When a nanosheet of ordered GeSe$_{0.5}$Te$_{0.5}$ (two layers, turned 180°, Se over a deeper Ge) is calculated with LDA (VWN), the calculated band gap is 0.00 eV.

We ran DFT-LDA on tetragonal CuRuAl$_{2}$ intermetallic in P4/mmm (3 + 3 superlattice) and found that its average DOS within approximately ±0.4 eV of the Fermi level is 0.435 states/eV per atom.

When orthorhombic Y$_{3}$PSbAs in Pmmn (2 + 2 superlattice) is calculated with MS1 (remark: doubtful: the k-mesh, or the interpolation on it, may be too coarse), the average DOS within approximately ±0.4 eV of the Fermi level is 0.106 states/eV per atom.

When a nanosheet of CoSe (cobalt selenide) (two layers, parallel, Se over Se) is calculated with DFT-LDA, the WF is 4.38 eV.

We ran B3LYP on chalcopyrite CuBSe2 in I-42d and found that its strong-absorption onset (α = 10 μm⁻¹) is 3.882 eV, its optical reflectance for 589 nm light is 23.47 %, its real refractive index (589 nm) is 2.879, its extinction coefficient k at 589 nm is 0.000, its real refractive index (193 nm) is 2.066 and its extinction coefficient k at 193 nm is 1.735.

We ran DFT-LDA on tetragonal PtNi$_{4}$ intermetallic in I4/m and found that its magnetization M is 0.58 μB per atom.

We ran rev-vdW-DF2 on hexagonal ScHBr$_{2}$ in P6$_{3}$/mmc and found that its calculated band gap is 2.46 eV.

We ran MACE-MPA-0 (machine-learned potential) on monoclinic BiNbO$_{4}$ (bismuth niobium oxide) in P2/c and found that its G$_{VRH}$ is 48.06 GPa, its Young's modulus E in the Hill approximation is 126.6 GPa, its Γ-point frequency of the computational cell's topmost phonon branch is 715.9 cm⁻¹, its ν (Hill average) is 0.317, its polycrystalline longitudinal elastic wave velocity v$_{l}$ is 4.916 km s⁻¹ and its transverse sound velocity v$_{t}$ of the polycrystalline aggregate is 2.543 km s⁻¹.